DFT results

Within DFT (r2SCAN), an In atom (bonded to 6 O; 3.94 Å from the defect) at an O vacancy holding one H (charge -1; as H on metal; the missing O was bonded to 1 Ga and 3 Zn; nearest metals Zn at 1.8 Å, Zn at 1.9 Å, Zn at 2.0 Å, Ga at 3.0 Å and In at 3.3 Å) in amorphous InGaZnO4 (remark: not checked against measurements; a learned potential made the glass; it may ionize in a larger cell; metals trap two of the electrons, and in HSE06 such forms are almost never as stable as charge +1; without the cell's charged background, about 0.2 eV higher per unit of positive charge; with the core hole its sign may differ) is found to have an initial-state In 1s binding-energy shift (relative to its element's mean in the defect-free film) of -0.39 eV and an initial-state In 1s binding-energy shift (relative to the same atom without the defect) of -0.33 eV.